Relaxed structures from a DFT study of F in place of O at the 180° domain wall on (21-30) in wurtzite ZnO

They can include metastable forms and reference structures, such as a clean host or a free molecule. Learned potentials proposed many of the starting structures, and made any amorphous part.

The defect with the wall at one place (FO107Zn108, charge +1), relaxed in r2SCAN+rVV10:
216
Lattice="10.3901 0 0 0 8.5351 0 -0.0003 3.0373 28.6637" pbc="T T T"
O 2.87 0.243 0.392
O 8.064 0.243 0.393
Zn 4.897 0.253 0.4
Zn 10.091 0.252 0.399
O 0.272 2.062 0.754
Zn 2.299 2.05 0.758
O 5.467 2.062 0.755
Zn 7.495 2.05 0.76
O 2.869 5.737 1.464
Zn 4.895 5.739 1.474
O 8.064 5.737 1.465
Zn 10.089 5.739 1.473
O 0.294 7.562 1.795
Zn 2.267 7.558 1.782
O 5.489 7.562 1.797
Zn 7.462 7.558 1.784
O 2.89 2.687 2.504
Zn 4.861 2.686 2.494
O 8.085 2.686 2.506
Zn 10.056 2.685 2.493
Zn 2.265 4.513 2.845
Zn 7.46 4.513 2.847
O 0.294 4.508 2.858
O 5.489 4.509 2.86
Zn 10.052 8.176 3.549
O 2.888 8.175 3.553
Zn 4.858 8.177 3.551
O 8.082 8.175 3.557
O 0.291 1.465 3.909
Zn 2.261 1.464 3.902
O 5.486 1.467 3.911
Zn 7.456 1.464 3.906
O 2.888 5.124 4.615
Zn 4.858 5.124 4.61
O 8.083 5.124 4.618
Zn 10.052 5.123 4.608
Zn 2.263 6.953 4.947
O 0.291 6.951 4.958
O 5.486 6.953 4.961
Zn 7.458 6.953 4.952
O 2.887 2.077 5.669
Zn 4.858 2.076 5.659
O 8.082 2.077 5.674
Zn 10.053 2.074 5.657
O 0.289 3.901 6.02
Zn 2.261 3.904 6.006
O 5.484 3.904 6.023
Zn 7.455 3.905 6.011
O 2.886 7.564 6.719
Zn 4.858 7.564 6.708
O 8.08 7.563 6.727
Zn 10.051 7.563 6.702
O 0.287 0.853 7.077
Zn 2.259 0.855 7.059
O 5.482 0.856 7.079
Zn 7.453 0.855 7.065
O 2.883 4.516 7.779
Zn 4.854 4.517 7.765
O 8.077 4.518 7.785
Zn 10.047 4.513 7.76
O 0.286 6.341 8.125
Zn 2.258 6.344 8.107
O 5.479 6.346 8.133
Zn 7.449 6.346 8.119
O 2.878 1.467 8.835
Zn 4.851 1.468 8.821
O 8.074 1.466 8.843
Zn 10.044 1.467 8.816
O 0.279 3.295 9.187
Zn 2.252 3.294 9.162
O 5.474 3.297 9.188
Zn 7.443 3.293 9.167
O 2.872 6.958 9.887
Zn 4.844 6.963 9.87
O 8.072 6.954 9.903
Zn 10.041 6.96 9.85
O 0.275 8.783 10.248
Zn 2.249 8.784 10.223
O 5.471 8.786 10.25
Zn 7.441 8.784 10.234
O 2.867 3.91 10.94
Zn 4.839 3.909 10.926
O 8.059 3.909 10.949
Zn 10.024 3.914 10.913
O 0.275 5.736 11.3
Zn 2.252 5.735 11.269
O 5.453 5.74 11.301
Zn 7.418 5.731 11.278
O 2.861 9.393 12.003
Zn 4.835 9.396 11.992
O 8.069 9.397 12.014
Zn 10.039 9.414 11.977
Zn 2.251 2.688 12.324
Zn 7.416 2.688 12.329
O 0.274 2.715 12.35
O 5.453 2.694 12.354
Zn 9.965 6.483 12.914
Zn 4.841 6.363 13.042
O 2.845 6.349 13.054
O 8.049 6.34 13.068
O 0.269 8.198 13.427
Zn 2.246 8.187 13.409
O 5.455 8.182 13.416
Zn 7.418 8.184 13.408
Zn 9.976 3.149 14.087
O 2.855 3.292 14.106
Zn 4.851 3.287 14.115
O 8.052 3.309 14.111
F 0.262 5.144 14.474
Zn 2.439 5.128 14.478
O 5.436 5.135 14.475
Zn 7.411 5.13 14.482
O 2.88 8.777 15.17
Zn 4.855 8.789 15.192
O 8.071 8.779 15.17
Zn 10.038 8.808 15.202
O 0.272 2.097 15.52
Zn 2.308 2.065 15.515
O 5.438 2.081 15.516
Zn 7.456 2.063 15.502
O 2.824 5.731 16.242
O 8.076 5.737 16.212
Zn 4.89 5.759 16.248
Zn 10.053 5.845 16.394
O 0.298 7.603 16.576
Zn 2.333 7.571 16.595
O 5.45 7.568 16.586
Zn 7.472 7.555 16.573
Zn 0.322 2.684 17.405
O 2.342 2.665 17.37
Zn 5.495 2.686 17.393
O 7.524 2.663 17.358
O 4.931 4.503 17.732
Zn 8.079 4.462 17.746
O 10.125 4.49 17.738
Zn 2.91 4.469 17.768
O 2.351 8.165 18.445
O 7.537 8.158 18.425
Zn 0.34 8.191 18.489
Zn 5.513 8.174 18.474
Zn 2.949 9.989 18.789
O 4.918 9.996 18.778
Zn 8.13 9.981 18.772
O 10.106 10 18.777
Zn 0.348 5.113 19.511
O 2.314 5.114 19.487
Zn 5.541 5.117 19.496
O 7.513 5.114 19.473
O 4.916 6.94 19.838
Zn 8.136 6.943 19.837
O 10.11 6.94 19.825
Zn 2.947 6.939 19.851
O 2.315 10.601 20.535
O 7.515 10.598 20.526
Zn 0.346 10.605 20.561
Zn 5.546 10.605 20.558
Zn 2.945 3.889 20.909
O 4.914 3.895 20.886
Zn 8.133 3.889 20.899
O 10.104 3.893 20.891
O 7.512 7.549 21.586
Zn 0.343 7.55 21.61
O 2.312 7.55 21.593
Zn 5.542 7.553 21.614
O 4.911 9.38 21.941
O 10.105 9.377 21.94
Zn 2.938 9.379 21.955
Zn 8.132 9.379 21.95
O 2.311 4.504 22.648
O 7.506 4.503 22.642
Zn 0.341 4.502 22.664
Zn 5.535 4.504 22.66
Zn 2.938 6.332 23.012
O 4.909 6.331 22.999
Zn 8.132 6.33 23.008
O 10.103 6.329 22.997
Zn 0.338 9.986 23.716
O 2.31 9.988 23.703
Zn 5.533 9.988 23.716
O 7.505 9.987 23.7
Zn 2.938 3.281 24.059
O 4.907 3.282 24.05
Zn 8.132 3.281 24.055
O 10.101 3.28 24.051
Zn 0.339 6.942 24.765
O 2.309 6.94 24.759
Zn 5.535 6.942 24.767
O 7.505 6.939 24.756
Zn 2.938 8.765 25.115
O 4.907 8.767 25.111
Zn 8.132 8.765 25.113
O 10.102 8.766 25.11
Zn 0.334 3.891 25.821
O 2.306 3.897 25.807
Zn 5.53 3.892 25.821
O 7.501 3.896 25.805
Zn 2.934 5.719 26.175
O 4.905 5.718 26.163
Zn 8.129 5.719 26.174
O 10.099 5.718 26.162
Zn 0.332 9.382 26.883
O 2.305 9.378 26.869
Zn 5.528 9.383 26.883
O 7.501 9.378 26.868
Zn 2.901 11.201 27.193
O 4.926 11.203 27.202
Zn 8.094 11.201 27.193
O 10.12 11.202 27.202
O 2.327 6.343 27.914
O 7.523 6.342 27.913
Zn 0.3 6.355 27.908
Zn 5.496 6.355 27.91
Zn 2.898 8.153 28.266
O 4.926 8.162 28.274
Zn 8.092 8.153 28.267
O 10.12 8.162 28.273

The defect with the wall at one place (FO107Zn108, charge +1), relaxed in r2SCAN+rVV10:
216
Lattice="10.3901 0 0 0 8.5351 0 -0.0003 3.0373 28.6637" pbc="T T T"
O 2.869 0.243 0.392
O 8.063 0.243 0.393
Zn 4.897 0.254 0.402
Zn 10.091 0.253 0.401
O 0.271 2.063 0.752
Zn 2.298 2.051 0.756
O 5.466 2.064 0.753
Zn 7.494 2.051 0.758
O 2.868 5.737 1.464
Zn 4.894 5.74 1.475
O 8.063 5.737 1.465
Zn 10.088 5.739 1.474
O 0.293 7.562 1.796
Zn 2.266 7.558 1.782
O 5.488 7.563 1.798
Zn 7.461 7.558 1.784
O 2.889 2.686 2.503
Zn 4.859 2.686 2.493
O 8.084 2.686 2.505
Zn 10.054 2.685 2.491
Zn 2.264 4.512 2.845
Zn 7.459 4.513 2.848
O 0.292 4.508 2.859
O 5.487 4.509 2.861
O 2.887 8.174 3.554
Zn 4.856 8.176 3.552
O 8.081 8.174 3.557
Zn 10.05 8.175 3.55
O 0.289 1.465 3.908
Zn 2.259 1.463 3.901
O 5.484 1.466 3.91
Zn 7.454 1.464 3.905
O 2.886 5.123 4.616
Zn 4.856 5.123 4.611
O 8.081 5.123 4.619
Zn 10.05 5.122 4.609
Zn 2.261 6.952 4.947
O 0.289 6.95 4.959
O 5.484 6.952 4.962
Zn 7.456 6.952 4.953
O 2.885 2.076 5.668
Zn 4.857 2.075 5.658
O 8.08 2.076 5.673
Zn 10.051 2.073 5.656
O 0.288 3.9 6.021
Zn 2.259 3.903 6.007
O 5.482 3.902 6.024
Zn 7.453 3.904 6.013
O 2.884 7.563 6.72
Zn 4.856 7.563 6.709
O 8.079 7.561 6.728
Zn 10.049 7.561 6.704
O 0.285 0.852 7.076
Zn 2.258 0.855 7.058
O 5.48 0.855 7.077
Zn 7.451 0.855 7.064
O 2.881 4.514 7.78
Zn 4.852 4.515 7.767
O 8.075 4.515 7.787
Zn 10.046 4.51 7.762
O 0.284 6.338 8.126
Zn 2.257 6.342 8.108
O 5.477 6.344 8.133
Zn 7.448 6.344 8.12
O 2.877 1.467 8.833
Zn 4.849 1.468 8.819
O 8.073 1.465 8.841
Zn 10.042 1.465 8.814
O 0.277 3.293 9.19
Zn 2.25 3.293 9.166
O 5.472 3.295 9.191
Zn 7.442 3.293 9.171
O 2.87 6.955 9.887
Zn 4.842 6.959 9.871
O 8.07 6.951 9.904
Zn 10.039 6.956 9.854
O 0.273 8.779 10.245
Zn 2.247 8.783 10.218
O 5.47 8.784 10.245
Zn 7.439 8.783 10.23
O 2.865 3.908 10.944
Zn 4.837 3.908 10.929
Zn 10.022 3.91 10.917
O 8.057 3.907 10.954
O 0.272 5.733 11.304
Zn 2.249 5.733 11.271
O 5.452 5.739 11.304
Zn 7.417 5.73 11.28
O 2.858 9.393 11.996
Zn 4.832 9.395 11.984
O 8.067 9.397 12.009
Zn 10.035 9.41 11.972
Zn 2.25 2.686 12.331
Zn 7.414 2.685 12.337
O 0.272 2.709 12.355
O 5.45 2.69 12.358
Zn 9.967 6.471 12.927
Zn 4.837 6.36 13.047
O 2.84 6.349 13.057
O 8.047 6.341 13.072
O 0.265 8.196 13.422
Zn 2.243 8.191 13.402
O 5.45 8.183 13.411
Zn 7.414 8.189 13.403
Zn 9.969 3.144 14.088
O 2.845 3.284 14.115
Zn 4.84 3.285 14.113
O 8.047 3.303 14.118
F 0.258 5.134 14.473
Zn 2.428 5.122 14.472
O 5.427 5.131 14.476
Zn 7.399 5.123 14.468
O 2.868 8.783 15.163
Zn 4.841 8.787 15.18
O 8.065 8.787 15.161
Zn 10.031 8.787 15.196
O 0.279 2.09 15.534
O 5.462 2.08 15.526
Zn 7.426 2.071 15.546
Zn 2.257 2.067 15.552
O 2.862 5.728 16.241
O 8.064 5.726 16.221
Zn 4.858 5.746 16.272
Zn 9.978 5.81 16.457
Zn 7.457 7.566 16.55
O 0.279 7.576 16.567
Zn 2.313 7.568 16.572
O 5.441 7.569 16.572
O 2.866 2.682 17.282
Zn 4.896 2.705 17.29
O 8.061 2.688 17.272
Zn 10.084 2.707 17.299
O 0.288 4.51 17.645
O 5.451 4.519 17.646
Zn 7.47 4.486 17.643
Zn 2.323 4.489 17.661
O 2.349 8.161 18.424
O 7.538 8.155 18.408
Zn 0.335 8.195 18.467
Zn 5.51 8.179 18.454
Zn 2.921 9.969 18.815
O 4.944 9.991 18.789
Zn 8.099 9.964 18.802
O 10.129 9.993 18.79
Zn 0.338 5.122 19.549
O 2.351 5.118 19.499
Zn 5.515 5.127 19.532
O 7.54 5.118 19.483
Zn 2.951 6.942 19.838
Zn 8.138 6.941 19.825
O 10.115 6.945 19.816
O 4.921 6.951 19.831
O 2.319 10.603 20.54
O 7.517 10.602 20.533
Zn 0.349 10.604 20.553
Zn 5.547 10.604 20.552
Zn 2.95 3.891 20.905
O 4.919 3.893 20.894
Zn 8.137 3.896 20.891
O 10.109 3.891 20.895
Zn 0.348 7.557 21.604
O 2.317 7.555 21.584
Zn 5.549 7.561 21.61
O 7.519 7.555 21.578
O 4.916 9.384 21.945
O 10.111 9.381 21.943
Zn 2.945 9.379 21.962
Zn 8.14 9.38 21.957
O 2.316 4.505 22.648
O 7.513 4.504 22.642
Zn 0.347 4.504 22.67
Zn 5.544 4.507 22.668
Zn 2.942 6.335 23.003
O 4.914 6.335 22.993
Zn 8.136 6.334 23
O 10.108 6.333 22.99
Zn 0.342 9.989 23.718
O 2.314 9.991 23.706
Zn 5.537 9.991 23.719
O 7.509 9.99 23.703
Zn 2.942 3.284 24.06
O 4.911 3.285 24.053
Zn 8.136 3.284 24.056
O 10.106 3.282 24.053
Zn 0.342 6.943 24.761
O 2.313 6.941 24.753
Zn 5.538 6.944 24.763
O 7.508 6.94 24.751
Zn 2.941 8.765 25.116
O 4.91 8.768 25.112
Zn 8.136 8.765 25.114
O 10.105 8.767 25.111
Zn 0.337 3.893 25.824
O 2.308 3.898 25.808
Zn 5.533 3.895 25.825
O 7.504 3.898 25.806
Zn 2.936 5.722 26.172
O 4.907 5.722 26.16
Zn 8.131 5.722 26.171
O 10.102 5.721 26.159
Zn 0.334 9.383 26.884
O 2.307 9.379 26.87
Zn 5.529 9.384 26.885
O 7.502 9.378 26.869
Zn 2.902 11.202 27.193
O 4.927 11.204 27.203
Zn 8.096 11.202 27.193
O 10.121 11.203 27.203
O 2.328 6.344 27.911
O 7.524 6.343 27.911
Zn 0.3 6.356 27.906
Zn 5.496 6.357 27.908
Zn 2.898 8.153 28.267
O 4.926 8.164 28.275
Zn 8.092 8.153 28.267
O 10.12 8.163 28.274
